First-principles data

At the rev-vdW-DF2 level, Rh(acac)(CO)<sub>2</sub>* → Rh(acac)(CO)* + CO* on the Rh(100) surface (acac: acetylacetonate) (remark: this method missed its lab check) shows an activation energy (E<sub>a</sub>) relative to the adsorbed reactant state of 0.23 eV and an energy of the activated complex relative to the reactant in the gas phase of -3.86 eV.
At the r2SCAN+rVV10//rev-vdW-DF2 level, the reaction Ru(acac)2(CO)2* → Ru(acac)(CO)2* + acac* on Ru(10-15) precovered with 1.2 acac per nm² (1.69 nm² cell, acac: acetylacetonate) (remark: the same calculation in rev-vdW-DF2 missed its lab check on clean surfaces' barriers; DFT didn't follow the whole path) shows an activation energy (E<sub>a</sub>) relative to the adsorbed reactant state of 0.68 eV and an energy of the activated complex relative to the reactant in the gas phase of -3.18 eV.
At the rev-vdW-DF2 level, *CH<sub>3</sub>CCHC(CH<sub>3</sub>)O → *CH<sub>3</sub>C(O)CHCCH<sub>2</sub> + *H on the Al/Ru-terminated RuAl(110) facet (remark: this method missed its lab check) shows an activation energy (E<sub>a</sub>) relative to the adsorbed reactant state of 0.28 eV.
At the r2SCAN+rVV10//rev-vdW-DF2 level, the reaction SiCl4* → SiCl3* + Cl* on Ni/Si-terminated NiSi(111) precovered with 0.6 iPr-dad per nm² (1.54 nm² cell, iPr-dad: 1,4-diisopropyl-1,4-diazabutadiene) (remark: the same calculation in rev-vdW-DF2 missed its lab check on clean surfaces' barriers; the saddle is mainly another motion than the bond's breaking) shows an activation energy (E<sub>a</sub>) relative to the adsorbed reactant state of 0.45 eV and an energy of the activated complex relative to the reactant in the gas phase of -0.06 eV.
At the rev-vdW-DF2 level, the reaction NiCp(NO)* → Ni(NO)* + (Cp)* on Al/Ni-terminated NiAl(110) precovered with 4.3 C2H5 per nm² (0.94 nm² cell) (remark: this method missed its lab check on clean surfaces' barriers; the layer rearranges into a higher form than its reference, and a lower one may exist; a lower path may have been missed; only an estimate, as no saddle converged) shows an activation energy (E<sub>a</sub>) relative to the adsorbed reactant state of 2.11 eV and an energy of the activated complex relative to the reactant in the gas phase of 0.45 eV.
According to optB88-vdW//rev-vdW-DF2, the surface reaction MoOCl<sub>4</sub>_ads → MoOCl<sub>3</sub>_ads + Cl_ads on Mo(321) with 7.2 × 10¹⁴ cm⁻² of preadsorbed CO (1.11 nm² cell) (remark: the same calculation in rev-vdW-DF2 missed its lab check on clean surfaces' barriers; the layer rearranges into a higher form than its reference, and a lower one may exist; it may split as it lands) has an activation energy (E<sub>a</sub>) relative to the adsorbed reactant state of 0.38 eV.
At the r2SCAN+rVV10//rev-vdW-DF2 level, the reaction TaCl* → Ta* + Cl* on Al-terminated Al<sub>3</sub>Ta(110) precovered with 17.2 Al per nm² (1.4 nm² cell) (remark: the same calculation in rev-vdW-DF2 missed its lab check on clean surfaces' barriers; the surface itself rearranges; a lower path, on which other bonds change too, may exist; the top lies below the separated reactants or products) shows an activation energy (E<sub>a</sub>) relative to the adsorbed reactant state of 1.46 eV.
According to RPBE//rev-vdW-DF2, the dissociation of adsorbed CHCHCCHO into adsorbed CHCHCCO and H on Ir(100) has an activation energy (E<sub>a</sub>) relative to the adsorbed reactant state of 0.48 eV.
At the rev-vdW-DF2 level, the reaction Ni(CH3C(O)CHC(CH2)O)(acac)* → Ni(acac)* + CH3C(O)CHC(CH2)O* on Si-terminated NiSi2(111) (acac: acetylacetonate) (remark: this method missed its lab check; the barrier may be far too high, as the path may not begin at the reactant's lowest pose) shows an activation energy (E<sub>a</sub>) relative to the adsorbed reactant state of 0.50 eV.
At the rev-vdW-DF2 level, dissociation of adsorbed CH<sub>2</sub>OH into adsorbed CH<sub>2</sub> and OH on Al/Cu-terminated η2-CuAl(001) (axis setting b < c < a) (remark: this method missed its lab check) shows an activation energy (E<sub>a</sub>) relative to the adsorbed reactant state of 0.70 eV.
At the RPBE//rev-vdW-DF2 level, the decomposition of adsorbed SiCl<sub>3</sub>F to adsorbed SiCl<sub>3</sub> and adsorbed F on silicon-terminated HfSi(210) (indexed with b < c < a) (remark: the path may rise further; only an estimate, as no saddle converged; further bonds break past the saddle; the reactant is unbound in this method, so this means little) shows an activation energy (E<sub>a</sub>) relative to the adsorbed reactant state of 0.06 eV.
At the optB88-vdW//rev-vdW-DF2 level, the reaction Al(hfac)* → Al* + hfac* on Al/Cu-terminated θ-CuAl2(101) (hfac: hexafluoroacetylacetonate) (remark: the same calculation in rev-vdW-DF2 missed its lab check; a much lower path may exist) shows an activation energy (E<sub>a</sub>) relative to the adsorbed reactant state of 1.31 eV.